DFT results

Ca4Fe6Ni5 in P-62m
functional: r²SCAN
net magnetic moment μ: 1.3 μB/atom

Fe15Cu5Al9 in Cmmm
functional: r²SCAN
net magnetic moment μ: 1.0 μB/atom

SrCuZnGaS4 in I-4, no. 82
functional: r²SCAN
net magnetic moment μ: 0.0 μB/atom

LiInO2 in I41/amd
functional: r²SCAN+rVV10
net magnetic moment μ: 0.0 μB/atom

Li2Ni2(SO4)3 in C2/c, no. 15
functional: r²SCAN+U
net magnetic moment μ: 0.0 μB/atom

ThNTe3 in P4/nmm, no. 129
functional: r²SCAN+rVV10
net magnetic moment μ: 0.0 μB/atom

HfPt2 in I4/mmm, no. 139
functional: r²SCAN
net magnetic moment μ: 0.0 μB/atom

HfZrAl2C2N2 in R-3m, no. 166
functional: r²SCAN
net magnetic moment μ: 0.0 μB/atom

NiSnF6 in R-3, no. 148
functional: r²SCAN
net magnetic moment μ: 0.0 μB/atom

Ca6La14Sn7GeO42 in R3, no. 146
functional: HSE06
net magnetic moment μ: 0.0 μB/atom

Cs9Rb10In(N3)20 in P1, no. 1
functional: r²SCAN+rVV10
net magnetic moment μ: 0.0 μB/atom

AgW4N6 in Pmm2, no. 25
functional: r²SCAN
net magnetic moment μ: 0.0 μB/atom

Ca3YCu3O6Cl2 in I4mm, no. 107
functional: r²SCAN+rVV10
net magnetic moment μ: 0.0 μB/atom

KBaSrYTi4O12 in Pmm2, no. 25
functional: HSE06
net magnetic moment μ: 0.0 μB/atom

cadmium germanium nitride in I-42d, no. 122
functional: r²SCAN+rVV10
net magnetic moment μ: 0.0 μB/atom

Zr4MoRuC2N2 in Pmma, no. 51
functional: r²SCAN
net magnetic moment μ: 0.0 μB/atom

K3Cu3W2S7 in P21, no. 4
functional: r²SCAN
net magnetic moment μ: 0.0 μB/atom

W5ReSi12 in Cmme, no. 67
functional: r²SCAN
net magnetic moment μ: 0.0 μB/atom

thiazyl fluoride trimer in R-3, no. 148
functional: r²SCAN+rVV10
net magnetic moment μ: 0.0 μB/atom

Y11W12O45(BO3) in Cm, no. 8
functional: r²SCAN+U
remark: the magnetic order is undecided
net magnetic moment μ: 0.0 μB/atom

Nb3SeS4 in P3m1, no. 156
functional: r²SCAN+rVV10
remark: the magnetic order is undecided
net magnetic moment μ: 0.2 μB/atom

W2Re2O13 in C2
functional: r²SCAN+U+rVV10
net magnetic moment μ: 0.0 μB/atom

Pt13Te23 in P31m, no. 157
functional: r²SCAN+rVV10
net magnetic moment μ: 0.0 μB/atom

YAu3 in Pmmn, no. 59
functional: r²SCAN
net magnetic moment μ: 0.0 μB/atom